Computed values

According to SG4, ordered Y$_2$Si$_{0.5}$Ge$_{0.5}$S (I$\bar{4}$m2) has a calculated VBM–CBM gap of 0.00 eV. According to HSE, SrSbO2Cl (P21/m) has a calculated VBM–CBM gap of 4.53 eV. At the HSE level, the (0 1 0) facet of SrCa$_2$Au (Pnma) (film 14.9 angstroms in thickness) shows a calculated VBM–CBM gap of 0.00 eV. According to LDA, the (100) surface of HfTiCu3 (P4/nmm) (9.5 Å film) has a calculated VBM–CBM gap of 0.00 eV. At the HISS level, the (1 1 0) facet of EuCrO$_4$ (I4$_1$/amd) (film 7.7 angstroms in thickness) shows a calculated VBM–CBM gap of 1.60 eV. At the HSE level, CaLi$_4$As$_2$ (C2/m) shows a calculated VBM–CBM gap of 1.56 eV. At the r2SCAN+SOC level, the (001) surface of WPt2 (Cmcm) (11.3 Å film) shows a calculated VBM–CBM gap of 0.00 eV. According to HSE, MgPdAu$_6$ (I4/mmm) has a calculated VBM–CBM gap of 0.00 eV. According to HSE, the (110) surface of Ti2RuNi2Al5 (P4/mmm) (4.1 Å film) has a calculated VBM–CBM gap of 0.00 eV. At the r2SCAN+rVV10 level, the (1 0 0) facet of BaMnAs$_2$O$_8$ (C2/m) (film 8.1 angstroms in thickness) (remark: not the ground state) shows a calculated VBM–CBM gap of 0.90 eV. According to HISS+SOC, Li$_2$CaI$_4$ (C2/m) has a calculated VBM–CBM gap of 5.22 eV. At the SG4 level, a two-dimensional structure of SnBiSbTe$_4$ (P2/m) (2L) shows a calculated VBM–CBM gap of 0.46 eV. At the HSE level, KAgO$_2$ (Cmcm) shows a calculated VBM–CBM gap of 2.63 eV. According to HSEsol, MgAsTe$_2$Br (C2/m) has a calculated VBM–CBM gap of 1.23 eV. At the GGA-PBEsol level, a thin film exposing the (101) face of Ta$_3$WMn$_2$ (≈12-Å-thick layer, film plane {310} in the underlying cubic frame) shows a calculated VBM–CBM gap of 0.00 eV. According to r²SCAN, KHg$_2$AlS$_4$ (I222) has a calculated VBM–CBM gap of 1.93 eV. At the HSE level, the (0 1 0) facet of SnGe$_4$Si (Cm) (slab thickness 8.2 Å, H-passivated) shows a calculated VBM–CBM gap of 1.67 eV. According to HSE03, the (1 0 0) facet of SrRuIrGa$_2$ (I$\bar{4}$m2) (film 10.6 angstroms in thickness) has a calculated VBM–CBM gap of 0.00 eV. According to LDA, KIBr (C2/m) has a calculated VBM–CBM gap of 1.94 eV. According to HSE, GaSb (R$\bar{3}$m) has a calculated VBM–CBM gap of 0.51 eV. Measurements on GaSb (F-43m) find a band gap of 0.67 eV (direct). According to r²SCAN, Sr$_2$Ag$_2$In (P4/mbm) has a calculated VBM–CBM gap of 0.00 eV. At the LDA level, the (010) surface of In3Al2PSb4 (Cm) (4.4 Å film) shows a calculated VBM–CBM gap of 1.38 eV. According to HSEsol, the (010) surface of CsK4H5 (C2/m) (8.1 Å film) has a calculated VBM–CBM gap of 3.21 eV. At the PBEsol+DMFT level, LaRhNP (P4/nmm) shows a calculated VBM–CBM gap of 0.00 eV.